DFT results

Compound & Symmetry & Case & Theory & Calculated electronic band gap [eV] \\
\hline
Ta$_2$Cr$_2$C$_3$ & No. 12 & +2% biaxial strain in the (010) plane & r²SCAN+rVV10 & 0.0 \\
AlNi$_4$Y & No. 65 & - & DFT (r2SCAN) & 0.0 \\
ordered Hg$_{0.5}$Zn$_{0.5}$S$_{0.25}$Te$_{0.75}$ & No. 6 & at 2 GPa & hybrid DFT (HSE06) & 0.4 \\
Pt$_3$Zr$_2$Y & No. 123 & - & hybrid DFT (HSE06) & 0.0 \\